Compound; Symmetry; Theory; Remark; Result
In1 Se3 Si1; C2/m, monoclinic; r²SCAN+rVV10; -; "reaction energy for release of solid selenium 0.89 eV per Se atom; weight loss as selenium in the first decomposition step 41.6 %"
sulvanite-type copper tantalum selenide; P-43m, cubic; r2SCAN; -; "reaction energy for release of solid selenium 0.99 eV per Se atom; weight loss as selenium in the first decomposition step 23.0 %"
Al3 Sb1 Se4; C2/m, monoclinic; r²SCAN+rVV10; the crystal is unstable; reaction energy for release of solid selenium 1.07 eV per Se atom
Al1 Se3 Si1; R-3, rhombohedral; r²SCAN+rVV10; -; "reaction energy for release of solid selenium 0.77 eV per Se atom; weight loss as selenium in the first decomposition step 40.6 %"
Cs1 K1 Se1; P6_3/mmc, hexagonal; r²SCAN+rVV10; the crystal is unstable; reaction energy for release of solid selenium 3.92 eV per Se atom
Al1 Ge1 Se1; P6_3mc, hexagonal; r²SCAN+rVV10; the crystal is unstable; reaction energy for release of solid selenium 1.72 eV per Se atom
Cs1 Cu1 Se3 Th1; Cmcm, orthorhombic; r2SCAN; -; "reaction energy for release of solid selenium 1.69 eV per Se atom; weight loss as selenium in the first decomposition step 5.9 %"
Tl3TaSe4 (thallium tantalum selenide); I-43m, cubic; r2SCAN; -; "reaction energy for release of solid selenium 1.24 eV per Se atom; weight loss as selenium in the first decomposition step 5.3 %"